Ga3Ni2Co(110) in #123, 8.0 Å film by r2SCAN+rVV10 -> theoretical bandgap 0.00 eV
V2MgO2F8, sheet by HSE -> theoretical width of the largest electronic gap close to EF 5.452 eV, theoretical energy separation between the highest filled and lowest empty states 5.452 eV
Y3Ag2Ga in C2/m by r²SCAN -> compression modulus 72 GPa
ZnRaPF(100) in #129, 8.3 Å film by r2SCAN+D4 -> ionization potential 3.67 eV
double perovskite Sr2AlTaO6 in Fm-3m, Sn substituting for Ta, 1 in 4 by r²SCAN (remark: doubtful) -> theoretical width of the largest electronic gap close to EF 4.223 eV, theoretical energy separation between the highest filled and lowest empty states 0.000 eV
WMnO4 in #2, point defect Cu_Mn, 1 in 6 by GGA-PBEsol -> substitutional energy 1.59 eV
Ag5Mg5SrBa in #47 by r²SCAN -> formation energy per atom -0.20 eV/atom
MoMgSe4 in #13 by BLYP -> electronic density of states near the Fermi level (within about 0.4 eV) 0.432 states/eV per atom
Ga2AuBa in #63 by r²SCAN -> electronic density of states near the Fermi level (within about 0.2 eV) 0.431 states/eV per atom
Zn7Cu2La3 in #12 by GGA-PBEsol -> electronic density of states near the Fermi level (within about 0.4 eV) 0.615 states/eV per atom
TiZn6 in R-3m, (0001) surface, 20.7 Å film by r2SCAN+rVV10 -> specific surface energy 1.39 J/m²
PtSnSe4 in #12, point defect Bi_Se (next to 2 Pt and 1 Sn), 1 in 24 by HSE06+D3(BJ) -> substitutional energy 1.09 eV